Calculated properties

Ta7NbN4 in P3m1, neutral Ta vacancy (site 2 of 7), 48-atom cell; PBEsol; DOS near EF (about ±0.4 eV): 0.411 states/eV per atom
Ba2DySbO6 in Fm-3m, No. 225; r²SCAN; largest on-site spin moment: 4.823 μ_B
KNa2P in Fm-3m, (110) surface, 5.1 Å film; HSE12s; computed band-gap energy: 0.5 eV
NaBaIrH6 in F-43m, Ni substituting for Ir, 1 in 4; BLYP (remark: doubtful: the moment doesn't fit the electron count, so bands are partly filled on this k-mesh); M_tot per cell: 0.849 μ_B; largest on-site spin moment: 0.313 μ_B
NiPS in Pca21, (100) surface, 10.9 Å film; BEEF-vdW (remark: doubtful: it includes the strain energy of another functional's geometry); E_surf: 0.4 J/m²
CrMn2Co in P4/mmm, No. 123, neutral manganese-on-chromium antisite (Mn_Cr), 32-atom cell, chemical potentials of the pure elements; PBEsol (remark: doubtful); formation enthalpy: 0.2 eV
LaZn2GaAl in Imm2, No. 44; r2SCAN+SOC; atomic volume: 20 Å³/atom
vanadium monoxide (VO) in P4/nmm, No. 129, neutral interstitial hydrogen atom (H_i), supercell size: 32 atoms; r²SCAN; displacement d_max of the most displaced host atom: 0.526 Å
La2Ni2In(100) slab in P4/mbm, No. 127, 11.3 Å slab; WC; E_vac − EF: 2.1 eV
La2Pd2In in P4/mbm, No. 127, neutral palladium-on-indium antisite (Pd_In), supercell size: 30 atoms; HISS; DOS near EF (about ±0.4 eV): 0.482 states/eV per atom
PbNbF6 in Fm-3m, No. 225; PBEsol; E_f: -2.7 eV/atom
Ti2Se(100) slab in C2/m, No. 12, 13.7 Å slab; HISS; computed band-gap energy: 0.0 eV
BSi2P in I-42d, No. 122, arsenic incorporated on the phosphorus sublattice (As_P), substitution level 1/16; r²SCAN; computed largest gap near EF: 0.518 eV; computed electronic gap between occupied and empty levels: 0.518 eV
Sn5Se4(010) slab in P21/c, No. 14, 8.5 Å slab; r²SCAN; E_vac − EF: 4.6 eV
stannite copper zinc germanium sulfide, tellurium incorporated on the zinc sublattice (Te_Zn), substitution level 1/5; HSE06; computed largest gap near EF: 1.584 eV; computed electronic gap between occupied and empty levels: 1.584 eV [observed: undoped Cu2ZnGeS4 (stannite, I-42m): band gap = 2.25 eV (300 K, direct)]
CsRbZn2P2(11-20) slab in P-3m1, No. 164, 8.1 Å slab; PBEsol; E_surf: 0.4 J/m²
Pd6CuAg3Sb2 in Cm, No. 8; HSE06 (remark: doubtful: it relaxed to a cell whose proportions differ from the given one's by over 8%); computed band-gap energy: 0.0 eV
CdSn3O4 in P21/m, No. 11, nitrogen incorporated on the oxygen sublattice (N_O) (site 1 of 4), substitution level 1/16; r2SCAN+D3(BJ); ΔE_sub: 4.0 eV
Co3Cu in R-3m; r²SCAN; magnetic moment per atom: 1.4 μB per atom
TaWMoSi6(110) slab in I4mm, No. 107, 6.8 Å slab; HSE06; E_vac − EF: 4.2 eV
LaPdSi in P213, No. 198, yttrium incorporated on the lanthanum sublattice (Y_La), substitution level 1/8; MVS; DOS near EF (about ±0.4 eV): 0.478 states/eV per atom
BaGa2Ge2 in I4/mmm, (100) surface, 8.9 Å film; PBEsol; E_vac − EF: 3.9 eV
MgLaRhGe2 in I-4m2, No. 119, strontium incorporated on the lanthanum sublattice (Sr_La), substitution level 1/5; OFR2 (remark: doubtful: it includes the strain energy of another functional's geometry); ΔE_sub: 1.1 eV
Chevrel-phase Mo3Se4, tungsten incorporated on the molybdenum sublattice (W_Mo), substitution level 1/12; r2SCAN+rVV10; ΔE_sub: 0.5 eV